DFT results

We ran PBEsol+DMFT on SnZnCoO4 (space group Imma) and found that its max. long-lived d moment (PM state) is 2.872 Bohr magnetons and its largest instantaneous d-shell magnetic moment is 2.896 Bohr magnetons.

When v_S^× (site 3 of 3) in W2NbS3Se3 (space group P3m1) (36-atom cell) is calculated with PBEsol+DMFT, the max. long-lived d moment (PM state) is 0.235 Bohr magnetons and the largest instantaneous d-shell magnetic moment is 1.702 Bohr magnetons.

We ran PBEsol+DMFT on AuV2S4 (space group Imm2) and found that its max. long-lived d moment (PM state) is 0.478 Bohr magnetons, its largest instantaneous d-shell magnetic moment is 1.848 Bohr magnetons and its quasiparticle mass enhancement is 1.539.

We ran PBEsol+DMFT on a (110) film of WRu2Si (about 8 Å thick (on the ordered crystal's own axes), with Fe for the outermost Ru) and found that its max. long-lived d moment (PM state) is 1.062 Bohr magnetons, its largest instantaneous d-shell magnetic moment is 2.012 Bohr magnetons and its quasiparticle mass enhancement is 1.915.

When As_Si in Co3Si (space group P6_3/mmc) (1 in 6) is calculated with PBEsol+DMFT, the max. long-lived d moment (PM state) is 0.288 Bohr magnetons and the largest instantaneous d-shell magnetic moment is 1.441 Bohr magnetons.

We ran PBEsol+DMFT on Al5Ni2Co2Rh (space group P4/mmm) and found that its max. long-lived d moment (PM state) is 0.262 Bohr magnetons, its largest instantaneous d-shell magnetic moment is 1.334 Bohr magnetons and its quasiparticle mass enhancement is 1.393.

When W_Mo in wurtzite-derived MoZn3N4 (1 in 4) is calculated with PBEsol+DMFT, the max. long-lived d moment (PM state) is 0.066 Bohr magnetons and the largest instantaneous d-shell magnetic moment is 1.652 Bohr magnetons.

We ran PBEsol+DMFT on FeMn3Hf2 (space group R-3m) and found that its max. long-lived d moment (PM state) is 0.791 Bohr magnetons and its largest instantaneous d-shell magnetic moment is 2.166 Bohr magnetons.